When the H interstitial (H_i) in zinc blende gallium(III) antimonide (charge +1, atom: Sb with 1 H at 1.76 Å and 3 Ga at 2.67 Å, 1.8 Å from the defect) is calculated with r2SCAN ΔSCF (remark: such values missed their lab check, which had only other elements; one k-point can split like atoms by about 0.3 eV; less sure, as charge may have moved towards the hole), the core-level Sb 3d binding-energy shift (relative to the perfect crystal) is 0.80 eV and the final-state (screening) part of the Sb 3d shift (relative to the perfect crystal) is 0.03 eV. We ran r2SCAN ΔSCF on an As–Sb defect pair (As_Ge–Sb_Ge) in argutite (germanium(IV) oxide) (charge 0, atom: Sb with 6 O at 1.91 to 1.97 Å, part of the defect) (remark: such values missed their lab check, which had only other elements) and found that its core-level Sb 3d binding-energy shift (relative to Sb on Ge's site at charge +1) is -0.74 eV, its initial-state part of the Sb 3d shift (relative to Sb on Ge's site at charge +1) is -0.64 eV and its final-state (screening) part of the Sb 3d shift (relative to Sb on Ge's site at charge +1) is -0.10 eV.